Relaxed structures from a DFT study of an O vacancy near the interface of Al2SiO5 on GaN(0001)

They can include metastable forms and reference structures, such as a clean host or a free molecule. Learned potentials proposed many of the starting structures, and made any amorphous part.

A periodic cell (Al30Ga75H4N75O75Si15, charge +2), relaxed in r2SCAN:
274
Lattice="11.4785 0 0 -0.4415 11.47 0 0.5053 -0.5656 23.5528" pbc="T T T"
N 3.594 0.862 0.023
N 8.97 2.399 0.003
N 2.717 3.902 0.04
N 8.083 5.476 0.049
N 10.283 7.764 0.025
N 7.249 8.539 0.035
N 0.99 10.063 0.029
N 0.487 1.597 0.054
N 9.386 10.802 0.086
Ga 5.391 1.435 0.479
Ga 4.523 4.453 0.541
Ga 3.64 7.452 0.536
Ga 8.447 0.617 0.55
Ga 7.584 3.674 0.574
Ga 1.423 5.229 0.589
Ga 9.887 5.935 0.596
Ga 6.712 6.766 0.615
Ga 0.586 8.255 0.63
Ga 5.855 9.76 0.57
Ga 2.804 10.5 0.603
Ga 2.258 2.14 0.679
Ga 10.723 2.934 0.68
Ga 8.953 9.006 0.715
Ga -0.326 11.316 0.721
N 8.471 0.632 2.512
N 5.405 1.411 2.464
N 7.602 3.703 2.526
N 4.521 4.458 2.52
N 3.622 7.511 2.521
N 5.851 9.837 2.53
N 2.299 2.157 2.607
N 10.704 2.939 2.614
N 1.43 5.254 2.551
N 9.832 5.994 2.557
N 6.729 6.767 2.571
N 0.566 8.287 2.571
N 8.956 9.053 2.634
N 2.758 10.579 2.559
N -0.341 11.338 2.639
Ga 6.711 0.146 3.18
Ga 3.65 0.891 3.19
Ga 8.917 2.426 3.179
Ga 5.835 3.193 3.162
Ga 2.757 3.965 3.177
Ga 11.152 4.733 3.217
Ga 8.056 5.491 3.185
Ga 4.954 6.246 3.166
Ga 1.885 7.02 3.223
Ga 10.281 7.773 3.229
Ga 7.165 8.554 3.205
Ga 4.082 9.297 3.171
Ga 1.004 10.07 3.235
Ga 9.359 10.848 3.237
Ga 0.54 1.658 3.26
N 6.723 0.168 5.142
N 8.926 2.449 5.138
N 5.836 3.22 5.124
N 2.744 3.981 5.144
N 8.055 5.513 5.146
N 4.949 6.278 5.129
N 4.074 9.336 5.14
N 3.635 0.92 5.157
N 0.54 1.679 5.209
N 11.146 4.751 5.169
N 1.87 7.052 5.178
N 10.271 7.817 5.182
N 7.163 8.58 5.163
N 0.988 10.105 5.189
N 9.369 10.872 5.184
Ga 11.574 -0.106 5.84
Ga 8.49 0.677 5.798
Ga 5.397 1.444 5.775
Ga 2.313 2.204 5.803
Ga 10.687 2.969 5.79
Ga 7.605 3.726 5.766
Ga 4.51 4.501 5.762
Ga 1.435 5.264 5.795
Ga 9.822 6.033 5.789
Ga 6.712 6.788 5.765
Ga 3.644 7.558 5.795
Ga 0.554 8.331 5.834
Ga 8.931 9.087 5.81
Ga 5.831 9.853 5.788
Ga 2.756 10.606 5.81
N 5.392 1.474 7.73
N 7.607 3.746 7.73
N 4.498 4.527 7.725
N 9.83 6.067 7.744
N 6.703 6.808 7.722
N 11.559 -0.085 7.817
N 8.508 0.7 7.758
N 2.298 2.226 7.787
N 10.687 2.996 7.75
N 1.433 5.296 7.755
N 3.643 7.584 7.755
N 0.558 8.378 7.801
N 8.931 9.111 7.778
N 5.825 9.881 7.751
N 2.742 10.629 7.785
Ga 6.732 0.206 8.34
Ga 5.826 3.268 8.34
Ga 8.05 5.55 8.315
Ga 3.641 0.941 8.379
Ga 0.509 1.713 8.385
Ga 8.932 2.484 8.394
Ga 2.749 4.029 8.382
Ga 11.145 4.78 8.36
Ga 4.946 6.299 8.387
Ga 1.882 7.087 8.393
Ga 10.271 7.851 8.404
Ga 7.152 8.592 8.361
Ga 4.068 9.356 8.43
Ga 0.989 10.16 8.482
Ga 9.344 10.885 8.461
N 8.064 5.581 10.249
N 6.74 0.254 10.274
N 3.642 0.969 10.349
N 5.814 3.305 10.301
N 11.155 4.801 10.319
N 1.884 7.117 10.337
N 7.134 8.596 10.303
N 0.479 1.732 10.363
N 8.94 2.52 10.38
N 2.73 4.05 10.392
N 4.934 6.29 10.366
N 10.299 7.873 10.379
N 4.064 9.365 10.408
N 0.982 10.23 10.525
N 9.301 10.899 10.481
Ga 2.265 2.23 10.822
Ga 5.426 1.492 10.861
Ga 7.593 3.831 10.869
Ga 9.814 6.08 10.87
Ga 6.714 6.813 10.9
Ga 5.853 9.919 10.894
Ga 10.695 3.057 10.985
Ga 4.499 4.535 10.993
Ga 1.413 5.364 10.951
Ga 0.59 8.388 10.991
Ga 8.876 9.059 11.05
Ga 11.484 -0.01 11.087
Ga 8.434 0.761 11.051
Ga 3.644 7.576 11.085
Ga 2.817 10.673 11.116
H 8.817 8.718 12.561
O 6.121 10.368 12.603
O 5.489 1.809 12.725
O 2.241 2.066 12.701
O 7.512 3.895 12.719
O 9.746 5.728 12.725
O 6.848 6.503 12.701
O 1.122 5.636 12.834
O 1.061 8.384 12.836
O 11.144 3.255 12.907
O 3.576 7.196 12.867
O 3.329 10.857 12.912
O 11.107 0.486 12.982
O 8.362 1.205 12.98
O 4.148 4.062 13.12
Al 3.9 2.255 13.362
Al 0.648 1.895 13.542
Al 7.054 2.354 13.491
Al 11.127 4.938 13.482
Al 8.151 5.458 13.528
Al 2.09 6.889 13.71
Al 9.565 0.321 13.997
Si 6.444 10.226 14.133
O 8.135 10.289 14.222
Al 6.345 7.165 14.287
Si 0.548 9.043 14.252
O 10.461 9.122 14.361
Si 2.889 11.05 14.424
Si 4.221 4.897 14.541
O 1.346 10.464 14.476
O 8.138 7.086 14.659
Al 8.829 8.717 14.736
O 6.008 8.784 14.694
O 3.534 1.22 14.759
O 5.498 5.766 14.837
O 8.728 4.457 14.888
O 2.836 5.726 14.957
O 6.382 -0.079 15.103
O 6.667 2.688 15.109
O 1.07 7.727 15.138
O 0.958 1.888 15.237
O 11.158 5.316 15.273
O 10.006 0.812 15.621
O 3.94 3.767 15.742
O 3.578 10.415 15.797
Si 9.739 4.761 16.04
Al 0.624 0.574 16.344
Al 3.274 2.11 16.417
Al 0.091 6.777 16.43
O 8.575 8.928 16.49
O 0.071 10.337 16.634
Al 5.601 -0.219 16.657
Si 6.398 2.602 16.668
Al 2.783 5.047 16.706
O 10.2 3.378 16.819
O 5.064 1.604 16.901
O 9.561 6.092 16.966
O 2.373 0.658 17.095
Al 9.449 1.546 17.136
O 2.08 3.422 17.26
O 1.455 6.11 17.311
O 7.613 1.644 17.394
O 6.405 3.993 17.428
O 6.645 6.863 17.367
Al 2.697 10.559 17.396
Al 8.33 7.334 17.478
O 11.04 7.966 17.601
O 6.489 10.256 17.598
Al 0.385 3.13 17.688
O 3.865 6.324 17.66
Si 8.069 9.828 17.793
O 11.352 1.364 17.859
Si 0.203 9.382 17.911
O 1.904 9.035 17.979
O 9.332 -0.245 18.148
O 4.199 10.824 18.22
Si 5.351 6.82 18.321
Al 2.394 7.248 18.375
O 8.201 8.579 18.809
O 4.912 8.254 18.956
O 9.317 2.127 19.125
O 11.308 3.978 19.111
Al 6.771 4.342 19.127
Al 5.429 9.969 19.146
Al 10.733 0.198 19.229
O 8.539 4.624 19.226
O 11.227 10.222 19.186
Al 7.587 1.509 19.329
O 5.68 5.706 19.486
Si 9.776 3.703 19.579
O 6.355 2.685 19.656
O 7.094 -0.084 19.915
O 2.041 6.896 19.982
O 10.706 0.779 20.96
O 5.339 9.9 21.019
O 10.134 3.507 21.198
O 9.365 7.201 21.247
O 1.789 -0.464 21.287
O 7.79 1.842 21.296
O 1.455 2.474 21.269
O 6.677 4.4 21.307
O 2.336 4.651 21.251
O 4.652 2.506 21.37
O 0.229 5.9 21.408
Si 2.432 6.284 21.427
O 4.061 6.607 21.406
O 6.324 7.503 21.365
O 0.229 8.55 21.422
O 2.915 8.917 21.357
O 8.067 9.791 21.362
Si 6.286 2.803 21.468
Al 0.467 4.12 21.527
Al 5.686 5.86 21.474
Si 6.744 10.679 21.464
Al 4.592 8.374 21.616
Al 9.493 1.916 21.73
Al 3.091 3.131 21.739
Al 7.938 8.072 21.681
Al 0.884 0.898 21.752
Si 10.856 7.213 21.81
Si 1.511 9.497 21.806
H 4.04 0.294 22.555
H 8.561 4.925 22.58
H 9.885 10.175 22.618
N 7.163 -0.423 23.236
N 2.323 6.452 23.316
N 6.357 2.631 23.354
N 11.689 4.083 23.476
N 5.499 5.651 23.471
N 4.621 8.672 23.521

A periodic cell (Al30Ga75H4N75O75Si15), relaxed in r2SCAN:
274
Lattice="11.4785 0 0 -0.4415 11.47 0 0.5053 -0.5656 23.5528" pbc="T T T"
N 3.588 0.915 0.025
N 7.229 8.583 0.031
N 0.994 10.125 0.041
N 0.471 1.653 0.066
N 2.693 3.954 0.089
N 8.075 5.54 0.079
N 10.28 7.838 0.06
N 9.379 10.858 0.074
Ga 8.456 0.711 0.495
Ga 5.39 1.484 0.481
Ga 3.633 7.519 0.541
Ga 7.572 3.722 0.554
Ga 4.508 4.5 0.576
Ga 1.415 5.287 0.631
Ga 9.876 5.993 0.608
Ga 6.688 6.806 0.621
Ga 5.852 9.822 0.557
Ga 2.816 10.548 0.594
Ga 2.245 2.184 0.692
Ga 10.694 2.998 0.657
Ga 0.583 8.322 0.661
Ga 8.928 9.067 0.716
Ga -0.334 11.369 0.72
N 8.471 0.678 2.479
N 5.399 1.436 2.47
N 7.6 3.732 2.52
N 3.617 7.553 2.536
N 5.849 9.872 2.524
N 2.295 2.183 2.616
N 10.694 2.972 2.601
N 4.511 4.488 2.551
N 1.427 5.287 2.584
N 9.827 6.031 2.568
N 6.722 6.8 2.58
N 0.561 8.326 2.593
N 8.945 9.09 2.633
N 2.758 10.61 2.555
N -0.346 11.37 2.637
Ga 6.715 0.179 3.167
Ga 3.649 0.917 3.195
Ga 8.912 2.458 3.175
Ga 5.834 3.218 3.161
Ga 2.752 3.989 3.195
Ga 11.144 4.761 3.219
Ga 8.047 5.517 3.182
Ga 4.946 6.278 3.171
Ga 1.884 7.054 3.235
Ga 10.272 7.808 3.231
Ga 7.155 8.583 3.203
Ga 4.082 9.332 3.176
Ga 1.005 10.108 3.239
Ga 9.349 10.888 3.224
Ga 0.531 1.692 3.254
N 6.723 0.179 5.132
N 8.926 2.457 5.134
N 5.836 3.224 5.123
N 8.05 5.519 5.141
N 4.949 6.284 5.131
N 4.074 9.347 5.142
N 3.635 0.926 5.156
N 0.541 1.689 5.201
N 2.745 3.983 5.156
N 11.145 4.755 5.165
N 1.87 7.057 5.181
N 10.269 7.825 5.179
N 7.159 8.589 5.157
N 0.99 10.118 5.187
N 9.366 10.885 5.172
Ga 11.574 -0.095 5.835
Ga 8.485 0.685 5.797
Ga 5.394 1.451 5.781
Ga 2.315 2.203 5.815
Ga 10.689 2.972 5.791
Ga 7.599 3.731 5.768
Ga 4.513 4.503 5.772
Ga 1.435 5.266 5.797
Ga 9.819 6.033 5.779
Ga 6.71 6.795 5.767
Ga 3.647 7.562 5.793
Ga 0.557 8.338 5.828
Ga 8.926 9.096 5.798
Ga 5.833 9.863 5.787
Ga 2.758 10.616 5.821
N 8.501 0.685 7.749
N 5.382 1.461 7.731
N 10.698 2.974 7.743
N 7.602 3.73 7.724
N 4.506 4.508 7.726
N 1.438 5.271 7.746
N 9.832 6.038 7.723
N 6.707 6.796 7.719
N 3.649 7.561 7.739
N 5.83 9.87 7.742
N 11.567 -0.097 7.803
N 2.308 2.201 7.787
N 0.569 8.358 7.782
N 8.932 9.095 7.754
N 2.749 10.615 7.787
Ga 6.718 0.198 8.348
Ga 8.052 5.532 8.311
Ga 3.643 0.921 8.421
Ga 0.525 1.696 8.402
Ga 8.937 2.473 8.381
Ga 5.823 3.246 8.371
Ga 2.757 4.002 8.396
Ga 11.153 4.758 8.359
Ga 4.947 6.277 8.4
Ga 1.893 7.057 8.385
Ga 10.275 7.824 8.366
Ga 7.155 8.579 8.363
Ga 4.074 9.327 8.42
Ga 9.351 10.867 8.438
Ga 0.991 10.138 8.476
N 8.074 5.55 10.238
N 6.712 0.234 10.271
N 8.949 2.493 10.343
N 5.815 3.266 10.321
N 11.166 4.757 10.31
N 1.9 7.058 10.318
N 10.308 7.816 10.305
N 7.144 8.57 10.304
N 3.639 0.914 10.397
N 0.506 1.696 10.369
N 2.747 4.007 10.367
N 4.942 6.257 10.359
N 4.077 9.301 10.368
N 9.312 10.86 10.427
N 0.979 10.173 10.496
Ga 2.29 2.209 10.903
Ga 7.6 3.798 10.862
Ga 1.435 5.302 10.95
Ga 9.83 6.043 10.855
Ga 6.718 6.779 10.893
Ga 0.585 8.323 10.938
Ga 5.846 9.888 10.894
Ga 8.437 0.718 10.977
Ga 5.404 1.468 10.957
Ga 10.699 3.009 10.986
Ga 8.908 9.017 11.016
Ga 11.491 -0.055 11.07
Ga 4.502 4.509 11.059
Ga 3.648 7.529 11.1
Ga 2.82 10.584 11.117
H 8.996 8.621 12.49
O 6.016 10.378 12.598
O 7.578 3.843 12.713
O 9.789 5.694 12.706
O 6.834 6.404 12.682
O 8.35 1.107 12.847
O 5.454 1.83 12.816
O 2.229 2.135 12.765
O 1.181 5.472 12.845
O 0.967 8.178 12.756
O 11.102 0.402 12.934
O 11.094 3.177 12.893
O 4.167 4.159 12.943
O 3.576 7.088 12.876
O 3.307 10.35 12.876
Al 7.108 2.278 13.425
Al 0.623 1.819 13.545
Al 11.141 4.854 13.483
Al 8.194 5.438 13.518
Al 3.863 2.259 13.644
Al 2.13 6.71 13.742
Al 9.512 0.216 13.901
O 8.153 10.12 13.998
Si 6.464 10.103 14.084
Si 0.542 8.844 14.175
Al 6.342 7.057 14.275
O 1.305 10.24 14.415
Si 2.87 10.777 14.352
Si 4.268 4.772 14.468
O 10.483 8.872 14.466
O 3.451 0.867 14.59
O 8.118 7.043 14.623
O 5.955 8.671 14.607
Al 8.82 8.648 14.842
O 8.779 4.491 14.895
O 5.53 5.637 14.868
O 7.102 2.451 15.094
O 2.914 5.545 15.058
O 1.163 7.582 15.078
O 6.495 -0.267 15.158
O 0.81 1.854 15.23
O 4.068 3.28 15.204
O 11.218 5.283 15.257
O 9.759 0.8 15.478
O 3.545 10.267 15.822
Si 9.801 4.784 16.034
Al 11.536 6.834 16.415
O 8.612 9.277 16.403
Al 5.611 -0.373 16.635
Al 1.083 0.858 16.557
Si 6.637 2.452 16.584
O 5.315 1.475 16.826
O 10.173 3.418 16.88
Al 2.714 5.189 16.868
O 9.71 6.151 16.945
O 0.768 10.612 16.856
Al 9.507 1.426 17.023
Al 3.667 2.496 16.959
O 1.913 3.596 17.131
O 6.412 3.884 17.239
O 2.7 1.009 17.295
O 1.418 6.273 17.403
O 11.112 8.227 17.375
Al 2.654 10.662 17.366
O 7.787 1.671 17.523
O 3.864 6.507 17.646
Al 0.299 3.272 17.748
O 6.716 6.746 17.755
Si 8.155 9.721 17.831
O 6.534 10.128 17.768
O 11.346 1.426 17.888
Si 0.387 9.466 17.961
O 9.374 -0.252 18.23
Al 8.435 6.733 18.233
O 2.017 9.075 18.175
O 4.204 10.782 18.197
Si 5.307 6.796 18.503
Al 2.434 7.359 18.454
Al 5.307 3.908 18.611
O 8.45 8.45 18.806
O 11.36 4.107 19.217
O 4.884 8.226 19.184
Al 5.406 9.972 19.174
O 11.262 10.241 19.207
Al 10.756 0.188 19.252
O 8.864 5.305 19.254
Al 7.57 1.731 19.393
O 9.21 2.532 19.406
O 5.291 5.495 19.534
O 6.221 2.796 19.665
Si 9.778 4.078 19.663
O 7.132 0.089 19.984
O 2.071 6.955 20.04
O 10.69 0.903 20.919
O 5.375 9.96 21.021
O 1.756 -0.377 21.308
O 7.709 2.01 21.343
O 1.425 2.553 21.305
O 10.116 3.808 21.297
O 2.325 4.716 21.303
O 9.393 7.271 21.292
O 6.343 7.464 21.303
O 8.051 9.81 21.337
O 4.621 2.649 21.417
O 0.229 8.645 21.446
O 2.93 9.039 21.359
Si 6.769 10.764 21.447
Si 6.266 2.942 21.492
Al 0.466 4.221 21.547
O 6.72 4.488 21.501
Al 5.647 5.846 21.488
O 0.31 6.028 21.477
Si 2.398 6.345 21.493
O 4.037 6.67 21.509
Al 9.457 2.136 21.574
Al 4.597 8.415 21.556
Al 7.923 8.096 21.683
Al 0.84 0.982 21.765
Al 3.052 3.201 21.793
Si 1.52 9.585 21.818
Si 10.876 7.309 21.858
H 4.034 0.349 22.558
H 8.535 4.983 22.611
H 9.889 10.214 22.608
N 7.177 -0.363 23.228
N 6.322 2.681 23.412
N 2.31 6.514 23.375
N 9.475 1.921 23.455
N 11.693 4.159 23.505
N 5.466 5.702 23.524
N 4.629 8.728 23.496

A periodic cell (Al30Ga75H4N75O75Si15, charge +2), relaxed in r2SCAN:
274
Lattice="11.4785 0 0 -0.4415 11.47 0 0.5053 -0.5656 23.5528" pbc="T T T"
N 3.606 0.855 0.022
N 8.104 5.477 0.048
N 10.295 7.76 0.021
N 7.261 8.543 0.029
N 1 10.051 0.027
N 0.505 1.584 0.054
N 2.74 3.889 0.057
N 9.395 10.802 0.077
Ga 8.457 0.622 0.533
Ga 5.402 1.436 0.474
Ga 4.547 4.447 0.548
Ga 7.602 3.676 0.578
Ga 1.447 5.213 0.609
Ga 9.904 5.933 0.602
Ga 6.736 6.768 0.619
Ga 3.668 7.449 0.556
Ga 0.594 8.248 0.634
Ga 5.87 9.765 0.571
Ga 2.815 10.494 0.605
Ga 2.271 2.129 0.688
Ga 10.741 2.917 0.69
Ga 8.965 9.006 0.71
Ga -0.315 11.307 0.721
N 8.479 0.635 2.501
N 5.413 1.412 2.461
N 7.613 3.704 2.529
N 4.533 4.458 2.524
N 3.634 7.511 2.53
N 5.861 9.84 2.529
N 2.308 2.153 2.613
N 10.714 2.933 2.621
N 1.443 5.25 2.562
N 9.844 5.993 2.561
N 6.742 6.77 2.573
N 0.575 8.284 2.573
N 8.965 9.054 2.63
N 2.766 10.576 2.558
N -0.332 11.334 2.639
Ga 6.721 0.149 3.178
Ga 3.66 0.889 3.193
Ga 8.926 2.424 3.182
Ga 5.846 3.192 3.165
Ga 2.77 3.961 3.184
Ga 11.161 4.73 3.221
Ga 8.066 5.492 3.189
Ga 4.968 6.245 3.171
Ga 1.894 7.019 3.226
Ga 10.289 7.774 3.231
Ga 7.175 8.557 3.206
Ga 4.092 9.3 3.177
Ga 1.012 10.069 3.239
Ga 9.366 10.85 3.234
Ga 0.551 1.653 3.266
N 6.727 0.172 5.14
N 8.931 2.45 5.141
N 5.841 3.221 5.125
N 2.75 3.981 5.148
N 8.059 5.517 5.148
N 4.955 6.281 5.13
N 4.08 9.341 5.143
N 3.64 0.92 5.155
N 0.546 1.681 5.212
N 11.15 4.752 5.17
N 1.874 7.054 5.176
N 10.275 7.82 5.183
N 7.167 8.586 5.163
N 0.993 10.108 5.192
N 9.373 10.878 5.182
Ga 11.578 -0.101 5.844
Ga 8.491 0.68 5.803
Ga 5.399 1.446 5.779
Ga 2.319 2.202 5.807
Ga 10.693 2.969 5.794
Ga 7.608 3.729 5.768
Ga 4.516 4.503 5.766
Ga 1.438 5.267 5.794
Ga 9.825 6.034 5.789
Ga 6.717 6.795 5.767
Ga 3.647 7.561 5.792
Ga 0.559 8.333 5.835
Ga 8.933 9.092 5.808
Ga 5.836 9.86 5.792
Ga 2.76 10.611 5.817
N 5.384 1.478 7.732
N 7.605 3.751 7.729
N 4.499 4.534 7.724
N 1.429 5.303 7.749
N 9.827 6.069 7.742
N 6.704 6.82 7.722
N 3.637 7.59 7.746
N 11.559 -0.075 7.821
N 8.502 0.705 7.764
N 2.3 2.225 7.785
N 10.691 2.998 7.755
N 0.557 8.381 7.8
N 8.93 9.121 7.775
N 5.826 9.892 7.756
N 2.742 10.637 7.793
Ga 5.822 3.27 8.345
Ga 8.045 5.556 8.312
Ga 6.722 0.221 8.354
Ga 3.638 0.949 8.402
Ga 0.518 1.722 8.399
Ga 8.932 2.492 8.392
Ga 2.743 4.031 8.375
Ga 11.145 4.785 8.359
Ga 4.942 6.31 8.383
Ga 1.882 7.088 8.394
Ga 10.266 7.856 8.393
Ga 7.153 8.603 8.366
Ga 4.067 9.356 8.425
Ga 0.986 10.164 8.478
Ga 9.345 10.894 8.461
N 8.055 5.592 10.247
N 6.718 0.279 10.29
N 5.804 3.311 10.295
N 11.146 4.809 10.321
N 1.877 7.119 10.343
N 7.135 8.614 10.313
N 3.63 0.973 10.383
N 0.49 1.748 10.382
N 8.935 2.531 10.374
N 2.717 4.059 10.353
N 4.926 6.317 10.351
N 10.285 7.88 10.361
N 4.061 9.359 10.394
N 0.97 10.23 10.518
N 9.303 10.913 10.481
Ga 5.401 1.518 10.921
Ga 2.276 2.259 10.872
Ga 7.579 3.838 10.855
Ga 1.411 5.358 10.948
Ga 9.808 6.09 10.857
Ga 6.702 6.826 10.89
Ga 5.84 9.934 10.891
Ga 8.427 0.772 11.037
Ga 10.686 3.064 10.986
Ga 4.487 4.56 10.974
Ga 0.572 8.389 10.968
Ga 8.879 9.073 11.045
Ga 11.489 0.006 11.086
Ga 3.635 7.58 11.097
Ga 2.808 10.659 11.103
H 8.878 8.751 12.569
O 6.072 10.4 12.6
O 7.521 3.907 12.709
O 9.745 5.776 12.72
O 6.821 6.505 12.697
O 5.45 1.888 12.788
O 2.238 2.191 12.76
O 1.115 5.612 12.847
O 0.951 8.344 12.833
O 11.095 3.273 12.919
O 4.142 4.255 12.859
O 3.531 7.195 12.895
O 3.283 10.625 12.9
O 11.12 0.512 12.985
O 8.367 1.2 12.962
Al 3.892 2.41 13.521
Al 7.072 2.363 13.477
Al 11.099 4.953 13.491
Al 8.145 5.483 13.497
Al 0.637 1.949 13.561
Al 2.036 6.888 13.713
Al 9.565 0.293 13.967
Si 6.385 10.215 14.126
Si 0.484 9.027 14.243
O 8.081 10.295 14.208
Al 6.312 7.14 14.289
Si 4.195 4.914 14.363
O 1.223 10.484 14.415
Si 2.82 10.955 14.375
O 10.416 9.136 14.501
O 3.46 1.083 14.682
O 8.103 7.09 14.659
Al 8.758 8.73 14.747
O 5.966 8.76 14.663
O 5.455 5.734 14.835
O 8.729 4.514 14.858
O 2.836 5.66 14.986
O 6.289 -0.14 15.126
O 6.88 2.595 15.138
O 4.004 3.418 15.1
O 1.046 7.726 15.138
O 0.882 1.993 15.292
O 11.168 5.321 15.301
O 10.076 0.682 15.609
O 3.432 10.331 15.793
Si 9.726 4.759 16.029
Al 0.643 0.561 16.305
Al 3.32 2.104 16.281
Al 11.486 6.835 16.462
O 8.46 8.942 16.487
Al 5.454 -0.282 16.645
Si 6.44 2.549 16.652
O 10.153 3.32 16.714
Al 2.667 5.248 16.745
O 5.069 1.593 16.83
O 0.515 10.357 16.781
O 9.561 6.106 16.96
O 2.388 0.81 17.079
Al 9.458 1.49 17.08
O 2.191 3.548 17.063
O 6.611 6.861 17.345
O 7.643 1.648 17.434
Al 0.447 3.072 17.43
O 6.34 3.961 17.381
O 1.397 6.267 17.381
Al 2.472 10.581 17.354
Al 8.298 7.35 17.461
O 10.921 8.083 17.556
O 6.388 10.251 17.64
O 3.84 6.314 17.685
O 11.345 1.331 17.783
Si 7.978 9.826 17.811
Si 0.214 9.375 18.046
O 9.285 -0.268 18.113
O 1.876 9.006 18.212
O 4.045 10.786 18.182
Si 5.341 6.808 18.328
Al 2.437 7.307 18.499
O 8.141 8.565 18.809
O 11.358 3.904 18.887
O 4.825 8.223 18.962
O 9.401 2.019 19.13
Al 6.795 4.32 19.064
O 8.584 4.496 19.131
Al 5.293 9.974 19.137
Al 10.65 0.282 19.23
O 11.107 10.27 19.212
Al 7.613 1.515 19.342
Si 9.878 3.636 19.477
O 5.719 5.691 19.471
O 6.375 2.695 19.649
O 7.049 -0.046 19.936
O 2.036 6.832 20.055
O 10.724 0.774 20.993
O 5.316 9.89 21.003
O 10.238 3.486 21.104
O 9.367 7.219 21.236
O 1.808 -0.493 21.278
O 7.837 1.886 21.282
O 1.49 2.456 21.285
O 6.735 4.412 21.314
O 2.348 4.637 21.309
O 8.055 9.802 21.34
O 4.689 2.532 21.372
O 11.641 5.846 21.407
O 4.106 6.581 21.415
O 6.337 7.506 21.356
O 0.248 8.519 21.407
O 2.927 8.874 21.369
Si 6.726 10.678 21.446
Si 6.325 2.821 21.464
Al 5.733 5.852 21.485
Si 2.491 6.262 21.485
Al 0.501 4.107 21.582
Al 4.612 8.358 21.63
Al 0.908 0.876 21.747
Al 9.535 1.944 21.725
Al 7.947 8.088 21.672
Al 3.118 3.113 21.757
Si 10.857 7.19 21.803
Si 1.523 9.47 21.806
H 4.046 0.285 22.554
H 8.575 4.929 22.579
H 9.902 10.179 22.609
N 7.164 -0.422 23.221
N 2.345 6.442 23.335
N 6.382 2.631 23.354
N 11.708 4.071 23.502
N 5.523 5.648 23.479
N 4.637 8.666 23.526
N 9.495 1.846 23.55
